gas-phase reaction Ru(C2H5)Cp(CO)2 + Si(OH)4 → Ru(OSi(OH)3)(C2H5)(CO)2 + CpH, second reactant: a molecular model of a silanol, in a model with no Si-H; surface modeled: silica by transition-state theory with Eckart tunneling on ωB97M-V//ωB97X-D3(BJ) (remark: not checked against measurements; another of the model's groups binds in the highest saddle, which may lie too low; part of the path wasn't followed, so the barrier may be higher) => log10 of the reaction efficiency k/k<sub>coll</sub> at 100 °C in the high-pressure limit -24.2, log10 of the reaction efficiency k/k<sub>coll</sub> at 200 °C in the high-pressure limit -20.7, log10 of the reaction efficiency k/k<sub>coll</sub> at 300 °C in the high-pressure limit -18.3, log10 of the reaction efficiency k/k<sub>coll</sub> at 400 °C in the high-pressure limit -16.6
gas-phase ligand exchange Ru(Me-amd)2(CO)2 + SiH2Cl2 → Ru(Me-amd)Cl(CO)2 + SiH2ClN(C(CH3)(NCH3))(CH3), Me-amd: N,N'-dimethylacetamidinate by transition-state theory with Eckart tunneling on ωB97M-V//ωB97X-D3(BJ) (remark: not checked against measurements; overstated, as the saddle lies below the reactants) => log10 of the reaction efficiency k/k<sub>coll</sub> at 100 °C in the high-pressure limit -8.2, log10 of the reaction efficiency k/k<sub>coll</sub> at 200 °C in the high-pressure limit -8.0, log10 of the reaction efficiency k/k<sub>coll</sub> at 300 °C in the high-pressure limit -7.8, log10 of the reaction efficiency k/k<sub>coll</sub> at 400 °C in the high-pressure limit -7.6
clean W(110) surface, reaction Mo(C6H6)2 → C12H11Mo* + H* (by C-H scission) at a full inhibitor layer of bis(dimethylamino)dimethylsilane (bound by SiMe2(NMe2)2 → SiC4H12N* + C2H6N*; 1.3 per nm²), less one molecule per cell,, 10 Pa gas pressure, 1.48 nm² cell by transition-state theory on optB88-vdW//r²SCAN+rVV10 (remark: not checked against measurements; a structure isn't fully relaxed; with estimated vibrations) => log10 of the reactive sticking coefficient at 250 °C 0.0
the gas-phase abstraction Si2H6 + H → SiH3SiH2 + H2 by transition-state theory with Eckart tunneling on ωB97M-V//ωB97X-D3(BJ) => log10 of the reaction efficiency k/k<sub>coll</sub> at 100 °C in the high-pressure limit -3.0, log10 of the reaction efficiency k/k<sub>coll</sub> at 200 °C in the high-pressure limit -2.6, log10 of the reaction efficiency k/k<sub>coll</sub> at 300 °C in the high-pressure limit -2.3, log10 of the reaction efficiency k/k<sub>coll</sub> at 400 °C in the high-pressure limit -2.1
gas-phase silylation Ni(acac)2 + Si2H6 → Ni(SiH3)(acac) + SiH3OC(CH3)(CHC(CH3)(O)), acac: acetylacetonate by transition-state theory with Eckart tunneling on ωB97M-V//ωB97X-D3(BJ) (remark: not checked against measurements; a ground state's spin is unsure) => log10 of the reaction efficiency k/k<sub>coll</sub> at 100 °C in the high-pressure limit -18.2, log10 of the reaction efficiency k/k<sub>coll</sub> at 200 °C in the high-pressure limit -15.7, log10 of the reaction efficiency k/k<sub>coll</sub> at 300 °C in the high-pressure limit -14.1, log10 of the reaction efficiency k/k<sub>coll</sub> at 400 °C in the high-pressure limit -12.9
the gas-phase abstraction AlCl3 + SiCl3 → AlCl2 + SiCl4 by transition-state theory with Eckart tunneling on ωB97M-V//ωB97X-D3(BJ) => log10 of the reaction efficiency k/k<sub>coll</sub> at 100 °C in the high-pressure limit -11.1, log10 of the reaction efficiency k/k<sub>coll</sub> at 200 °C in the high-pressure limit -10.0, log10 of the reaction efficiency k/k<sub>coll</sub> at 300 °C in the high-pressure limit -9.2, log10 of the reaction efficiency k/k<sub>coll</sub> at 400 °C in the high-pressure limit -8.7
the gas-phase silylation Ru(CH3)Cp(CO)2 + SiH4 → Ru(SiH3)(CH3)(CO)2 + CpH by transition-state theory with Eckart tunneling on ωB97M-V//ωB97X-D3(BJ) (remark: not checked against measurements; part of the path wasn't followed, so the barrier may be higher) => log10 of the reaction efficiency k/k<sub>coll</sub> at 100 °C in the high-pressure limit -26.5, log10 of the reaction efficiency k/k<sub>coll</sub> at 200 °C in the high-pressure limit -21.7, log10 of the reaction efficiency k/k<sub>coll</sub> at 300 °C in the high-pressure limit -18.5, log10 of the reaction efficiency k/k<sub>coll</sub> at 400 °C in the high-pressure limit -16.2
vapor-phase conversion of AlH(CH<sub>3</sub>)<sub>2</sub> and SiH<sub>2</sub>Cl<sub>2</sub> into AlH<sub>2</sub>(CH<sub>3</sub>) and SiHCl<sub>2</sub>CH<sub>3</sub> by exchange of ligands by transition-state theory with Eckart tunneling on ωB97M-V//ωB97X-D3(BJ) (remark: not checked against measurements) => log10 of the reaction efficiency k/k<sub>coll</sub> at 100 °C in the high-pressure limit -16.2, log10 of the reaction efficiency k/k<sub>coll</sub> at 200 °C in the high-pressure limit -14.1, log10 of the reaction efficiency k/k<sub>coll</sub> at 300 °C in the high-pressure limit -12.7, log10 of the reaction efficiency k/k<sub>coll</sub> at 400 °C in the high-pressure limit -11.7
bare TiN(100), reaction Hf(NMe2)4 → C8H23HfN4* + H* (by C-H scission, on the surface's metal atoms; Hf(NMe2)4 = tetrakis(dimethylamido)hafnium) at a full inhibitor layer of butanethiol (bound by BuSH → C4H9S* + ½ H2; 5.6 per nm²), 1.78 nm² cell, gas at 10 Pa by transition-state theory on rev-vdW-DF2//r²SCAN+rVV10 (remark: not checked against measurements; from a constrained structure, not a true saddle; the inhibitors move aside, over an unknown barrier; the reference layer relaxed to a lower form; with estimated vibrations) => log10 of the reactive sticking coefficient at 250 °C -61.9
vapor-phase conversion of MoCl<sub>4</sub> and Zn(C<sub>2</sub>H<sub>5</sub>)<sub>2</sub> into Mo(C<sub>2</sub>H<sub>5</sub>)Cl<sub>3</sub> and Zn(C<sub>2</sub>H<sub>5</sub>)Cl by exchange of ligands by transition-state theory with Eckart tunneling on ωB97M-V//ωB97X-D3(BJ) (remark: not checked against measurements; a lower saddle may exist; overstated, as the saddle lies below the reactants) => log10 of the reaction efficiency k/k<sub>coll</sub> at 100 °C in the high-pressure limit -5.0, log10 of the reaction efficiency k/k<sub>coll</sub> at 200 °C in the high-pressure limit -5.2, log10 of the reaction efficiency k/k<sub>coll</sub> at 300 °C in the high-pressure limit -5.3, log10 of the reaction efficiency k/k<sub>coll</sub> at 400 °C in the high-pressure limit -5.4
gas-phase reaction Si(CH3)3(OCH3) + Si(NH2)4 → Si(CH3)3(NH2) + Si(NH2)3(OCH3), second reactant: a molecular model of an amino group; surface modeled: silicon nitride by transition-state theory with Eckart tunneling on ωB97M-V//ωB97X-D3(BJ) (remark: not checked against measurements; part of the path wasn't followed, so the barrier may be higher) => log10 of the reaction efficiency k/k<sub>coll</sub> at 100 °C in the high-pressure limit -19.0, log10 of the reaction efficiency k/k<sub>coll</sub> at 200 °C in the high-pressure limit -16.6, log10 of the reaction efficiency k/k<sub>coll</sub> at 300 °C in the high-pressure limit -14.9, log10 of the reaction efficiency k/k<sub>coll</sub> at 400 °C in the high-pressure limit -13.8
gas-phase protolysis Pt(acac)2 + HI → Pt(acac)I + Hacac, Hacac: acetylacetone (enol), acac: acetylacetonate by transition-state theory with Eckart tunneling on ωB97M-V//ωB97X-D3(BJ) (remark: this method missed its lab check on rates) => log10 of the reaction efficiency k/k<sub>coll</sub> at 100 °C in the high-pressure limit -16.5, log10 of the reaction efficiency k/k<sub>coll</sub> at 200 °C in the high-pressure limit -13.9, log10 of the reaction efficiency k/k<sub>coll</sub> at 300 °C in the high-pressure limit -12.1, log10 of the reaction efficiency k/k<sub>coll</sub> at 400 °C in the high-pressure limit -10.8
a-Al<sub>2</sub>O<sub>3</sub> slab with 7.2 surface OH per nm², reaction [C5H7O2]* + Mo(C6H6)2 → [C5H7O2]Mo(C6H6)* + C6H6 at a full inhibitor layer of acetylacetone (enol) (bound by Hacac + OH* → C5H7O2* + H2O; 3.6 per nm²), 10 Pa gas pressure, 1.11 nm² cell by transition-state theory on HSE06-D3(BJ)//r²SCAN+rVV10 (remark: not checked against measurements; a structure isn't fully relaxed; from a constrained structure, not a true saddle; one patch of a glass that a learned potential made; the slab has a lower form; the top may be a constrained point on the way into the layer; the true top may be higher; with estimated vibrations) => log10 of the reactive sticking coefficient at 250 °C -18.0
hydroxylated m-ZrO<sub>2</sub>(-111) surface (4.5 bridging OH/nm²), reaction [C2H5O]* + MoO2Cl2 → Cl* + [C2H5O]MoO2Cl at a full inhibitor layer of ethanol (bound by EtOH + OH* → C2H5O* + H2O; 4.5 per nm²), 10 Pa gas pressure, 1.33 nm² cell by transition-state theory on optB88-vdW//r²SCAN+rVV10 (remark: not checked against measurements; no saddle was found; the products lie above the transition state; with estimated vibrations) => log10 of the reactive sticking coefficient at 400 °C -0.1
gas-phase abstraction Ir(MeCp)(cod) + CH3 → Ir(cyclo[C(CH2)CHCHCHCH])(cod) + CH4, cod: 1,5-cyclooctadiene by transition-state theory with Eckart tunneling on ωB97M-V//ωB97X-D3(BJ) (remark: not checked against measurements) => log10 of the reaction efficiency k/k<sub>coll</sub> at 100 °C in the high-pressure limit -9.9, log10 of the reaction efficiency k/k<sub>coll</sub> at 200 °C in the high-pressure limit -9.0, log10 of the reaction efficiency k/k<sub>coll</sub> at 300 °C in the high-pressure limit -8.3, log10 of the reaction efficiency k/k<sub>coll</sub> at 400 °C in the high-pressure limit -7.8
clean Ru(0001) surface, reaction CoCp(CO)2 → Co(C5H5)(CO)* + CO* (CoCp(CO)2 = dicarbonyl(cyclopentadienyl)cobalt) at a full inhibitor layer of acetylacetone (enol) (bound by Hacac → C5H7O2* + ½ H2; 2.5 per nm²), less one molecule per cell,, 10 Pa gas pressure, 1.57 nm² cell by transition-state theory on rev-vdW-DF2//r²SCAN+rVV10 (remark: not checked against measurements; from a constrained structure, not a true saddle; with estimated vibrations) => log10 of the reactive sticking coefficient at 250 °C 0.0
the gas-phase reaction CH3CH2SH + Si(OCH3)(OSiH3)3 → Si(OH)(OSiH3)3 + CH3CH2SCH3, second reactant: a molecular model of a methoxy group; surface modeled: silica by transition-state theory with Eckart tunneling on ωB97M-V//ωB97X-D3(BJ) (remark: not checked against measurements) => log10 of the reaction efficiency k/k<sub>coll</sub> at 100 °C in the high-pressure limit -46.7, log10 of the reaction efficiency k/k<sub>coll</sub> at 200 °C in the high-pressure limit -38.3, log10 of the reaction efficiency k/k<sub>coll</sub> at 300 °C in the high-pressure limit -32.8, log10 of the reaction efficiency k/k<sub>coll</sub> at 400 °C in the high-pressure limit -28.9
the gas-phase oxidative addition RhCl(CO) + SiH2Cl2 → Rh(SiH2Cl)Cl2(CO) by transition-state theory with Eckart tunneling on ωB97M-V//ωB97X-D3(BJ) (remark: this method missed its lab check on rates; a lower saddle may exist; needs a change of spin, so may be far slower; overstated, as the saddle lies below the reactants; may be far slower at low pressure) => decadic logarithm of the fraction of reactive collisions for the singlet pathway in the infinite-pressure limit at 100 °C -2.1, decadic logarithm of the fraction of reactive collisions for the singlet pathway in the infinite-pressure limit at 200 °C -2.8, decadic logarithm of the fraction of reactive collisions for the singlet pathway in the infinite-pressure limit at 300 °C -3.2, decadic logarithm of the fraction of reactive collisions for the singlet pathway in the infinite-pressure limit at 400 °C -3.5
gas-phase abstraction pathway from SiCl<sub>4</sub> + CH<sub>3</sub> to SiCl<sub>3</sub> + CH<sub>3</sub>Cl by transition-state theory with Eckart tunneling on ωB97M-V//ωB97X-D3(BJ) => log10 of the reaction efficiency k/k<sub>coll</sub> at 100 °C in the high-pressure limit -21.5, log10 of the reaction efficiency k/k<sub>coll</sub> at 200 °C in the high-pressure limit -17.6, log10 of the reaction efficiency k/k<sub>coll</sub> at 300 °C in the high-pressure limit -15.0, log10 of the reaction efficiency k/k<sub>coll</sub> at 400 °C in the high-pressure limit -13.3
conversion of MoO<sub>2</sub>F<sub>2</sub> and SiH<sub>3</sub>N(CH<sub>3</sub>)<sub>2</sub> into MoO<sub>2</sub>(N(CH<sub>3</sub>)<sub>2</sub>)F and SiH<sub>3</sub>F by ligand exchange in the vapor phase by transition-state theory with Eckart tunneling on ωB97M-V//ωB97X-D3(BJ) (remark: not checked against measurements; overstated, as the saddle lies below the reactants) => log10 of the reaction efficiency k/k<sub>coll</sub> at 100 °C in the high-pressure limit -3.1, log10 of the reaction efficiency k/k<sub>coll</sub> at 200 °C in the high-pressure limit -3.8, log10 of the reaction efficiency k/k<sub>coll</sub> at 300 °C in the high-pressure limit -4.3, log10 of the reaction efficiency k/k<sub>coll</sub> at 400 °C in the high-pressure limit -4.6
formation of MoH(BH<sub>2</sub>O)Cl<sub>3</sub> from MoOCl<sub>3</sub> and BH<sub>3</sub> via gas-phase addition by transition-state theory with Eckart tunneling on ωB97M-V//ωB97X-D3(BJ) (remark: not checked against measurements; part of the path wasn't followed, so the barrier may be higher; overstated, as the saddle lies below the reactants; may be far slower at low pressure) => log10 of the reaction efficiency k/k<sub>coll</sub> at 100 °C in the high-pressure limit -2.4, log10 of the reaction efficiency k/k<sub>coll</sub> at 200 °C in the high-pressure limit -2.9, log10 of the reaction efficiency k/k<sub>coll</sub> at 300 °C in the high-pressure limit -3.2, log10 of the reaction efficiency k/k<sub>coll</sub> at 400 °C in the high-pressure limit -3.4
gas-phase reaction CoCp(CO) + Si(NH2)4 → CoH(NHSi(NH2)3)Cp(CO), second reactant: a molecular model of an amino group; surface modeled: silicon nitride by transition-state theory with Eckart tunneling on ωB97M-V//ωB97X-D3(BJ) (remark: not checked against measurements; needs a change of spin, so may be far slower) => decadic logarithm of the fraction of reactive collisions for the singlet pathway in the infinite-pressure limit at 100 °C -19.7, decadic logarithm of the fraction of reactive collisions for the singlet pathway in the infinite-pressure limit at 200 °C -17.0, decadic logarithm of the fraction of reactive collisions for the singlet pathway in the infinite-pressure limit at 300 °C -15.2, decadic logarithm of the fraction of reactive collisions for the singlet pathway in the infinite-pressure limit at 400 °C -13.9
amorphous Si2N2O with 1.7 NH2, 3.4 OH and 3.4 NH per nm², reaction O-H* + BCl3 → O-BCl2* + HCl, 1.18 nm² cell, gas at 10 Pa by transition-state theory on r²SCAN+rVV10 (remark: this method missed its lab check on sticking probabilities; a lower path may exist; a proton moves first, over the path's highest saddle; its edge-sharing tetrahedra may be unusually reactive; one patch of a glass that a learned potential made; the slab has a lower form) => log10 of the reactive sticking coefficient at 250 °C 0.0
the gas-phase ligand exchange RuF5 + AlH3 → RuHF4 + AlH2F by transition-state theory with Eckart tunneling on ωB97M-V//ωB97X-D3(BJ) (remark: not checked against measurements; part of the path wasn't followed, so the barrier may be higher; overstated, as the saddle lies below the reactants; the pair may be trapped as a complex) => log10 of the reaction efficiency k/k<sub>coll</sub> at 100 °C in the high-pressure limit -0.1, log10 of the reaction efficiency k/k<sub>coll</sub> at 200 °C in the high-pressure limit -0.5, log10 of the reaction efficiency k/k<sub>coll</sub> at 300 °C in the high-pressure limit -0.9, log10 of the reaction efficiency k/k<sub>coll</sub> at 400 °C in the high-pressure limit -1.2
the gas-phase abstraction Ru(PhEt)(chd) + H → Ru(cyclo[C(CHCH3)CHCHCHCHCH])(chd) + H2, PhEt: ethylbenzene, chd: 1,3-cyclohexadiene by transition-state theory with Eckart tunneling on ωB97M-V//ωB97X-D3(BJ) (remark: not checked against measurements) => log10 of the reaction efficiency k/k<sub>coll</sub> at 100 °C in the high-pressure limit -6.0, log10 of the reaction efficiency k/k<sub>coll</sub> at 200 °C in the high-pressure limit -5.3, log10 of the reaction efficiency k/k<sub>coll</sub> at 300 °C in the high-pressure limit -4.8, log10 of the reaction efficiency k/k<sub>coll</sub> at 400 °C in the high-pressure limit -4.4
amorphous WO<sub>3</sub> with 4.1 × 10¹⁴ OH/cm² (model of W native oxide), reaction O-H* + Ru(EtCp)2 → O-Ru(EtCp)* + EtCpH (Ru(EtCp)2 = bis(ethylcyclopentadienyl)ruthenium) at a full inhibitor layer of butylphosphonic acid (bound by BuPO3H2 + OH* → PC4H10O3* + H2O; 1.4 per nm²), 10 Pa gas pressure, 1.46 nm² cell by transition-state theory on rev-vdW-DF2//r²SCAN+rVV10 (remark: not checked against measurements; an upper limit; from a constrained structure, not a true saddle; one patch of a glass that a learned potential made; with estimated vibrations) => log10 of the reactive sticking coefficient at 250 °C -10.7
bare Mo(110), reaction Mo(C6H6)2 → C12H11Mo* + H* (by C-H scission) at a full inhibitor layer of aniline (bound by aniline → C6H6N* + ½ H2; 2.6 per nm²), less one molecule per cell,, 1.54 nm² cell, gas at 10 Pa by transition-state theory on r²SCAN+rVV10 (remark: not checked against measurements; a structure isn't fully relaxed; with estimated vibrations) => log10 of the reactive sticking coefficient at 250 °C 0.0
gas-phase reaction C6H5NH2 + Si(O)(OSiH3)2 → Si(OH)(OSiH3)2(NHC6H5), second reactant: a molecular model of a silanone, which is an Si=O; surface modeled: silica by transition-state theory with Eckart tunneling on ωB97M-V//ωB97X-D3(BJ) (remark: not checked against measurements; in ωB97M-V at 300 °C it's limited by collisions, so only an upper bound; overstated, as the saddle lies below the reactants) => log10 of the reaction efficiency k/k<sub>coll</sub> at 100 °C in the high-pressure limit 0.0, log10 of the reaction efficiency k/k<sub>coll</sub> at 200 °C in the high-pressure limit 0.0, log10 of the reaction efficiency k/k<sub>coll</sub> at 300 °C in the high-pressure limit 0.0, log10 of the reaction efficiency k/k<sub>coll</sub> at 400 °C in the high-pressure limit -0.4
gas-phase reaction Ru(chd)(CO)2 + HOSiH2OSiH2OH → RuH(OSiH2OSiH2OH)(chd)(CO)2, second reactant: a molecular model of a pair of neighbouring silanols; surface modeled: silica; chd: 1,3-cyclohexadiene by transition-state theory with Eckart tunneling on ωB97M-V//ωB97X-D3(BJ) (remark: not checked against measurements; a proton relay through the neighboring OH wasn't searched, and can be far lower) => log10 of the reaction efficiency k/k<sub>coll</sub> at 100 °C in the high-pressure limit -15.6, log10 of the reaction efficiency k/k<sub>coll</sub> at 200 °C in the high-pressure limit -13.9, log10 of the reaction efficiency k/k<sub>coll</sub> at 300 °C in the high-pressure limit -12.8, log10 of the reaction efficiency k/k<sub>coll</sub> at 400 °C in the high-pressure limit -12.0
gas-phase protolysis Ni(CH2CHCH2)Cp + HCOOH → Ni(HCOO)Cp + CH3CHCH2 by transition-state theory with Eckart tunneling on ωB97M-V//ωB97X-D3(BJ) (remark: this method missed its lab check on rates; needs a change of spin, so may be far slower) => log10 of the reactive fraction of collisions (spin-triplet route, 100 °C, infinite-pressure limit) -8.8, log10 of the reactive fraction of collisions (spin-triplet route, 200 °C, infinite-pressure limit) -7.9, log10 of the reactive fraction of collisions (spin-triplet route, 300 °C, infinite-pressure limit) -7.3, log10 of the reactive fraction of collisions (spin-triplet route, 400 °C, infinite-pressure limit) -6.9
the gas-phase ligand exchange Ti(N(CH3)2)4 + BH3 → TiH(N(CH3)2)3 + BH2N(CH3)2 by transition-state theory with Eckart tunneling on ωB97M-V//ωB97X-D3(BJ) (remark: not checked against measurements; in ωB97M-V at 300 °C it's limited by collisions, so only an upper bound; overstated, as the saddle lies below the reactants) => log10 of the reaction efficiency k/k<sub>coll</sub> at 100 °C in the high-pressure limit 0.0, log10 of the reaction efficiency k/k<sub>coll</sub> at 200 °C in the high-pressure limit 0.0, log10 of the reaction efficiency k/k<sub>coll</sub> at 300 °C in the high-pressure limit 0.0, log10 of the reaction efficiency k/k<sub>coll</sub> at 400 °C in the high-pressure limit 0.0
gas-phase reaction SiBr<sub>4</sub> + HI → SiBr<sub>3</sub>I + HBr by transition-state theory with Eckart tunneling on ωB97M-V//ωB97X-D3(BJ) (remark: this method missed its lab check on rates) => log10 of the reaction efficiency k/k<sub>coll</sub> at 100 °C in the high-pressure limit -29.0, log10 of the reaction efficiency k/k<sub>coll</sub> at 200 °C in the high-pressure limit -23.5, log10 of the reaction efficiency k/k<sub>coll</sub> at 300 °C in the high-pressure limit -20.0, log10 of the reaction efficiency k/k<sub>coll</sub> at 400 °C in the high-pressure limit -17.4